MnIn5Br8 (space group R3m, #160)
functional: r²SCAN+U+rVV10
net magnetic moment: 0.3 μB/atom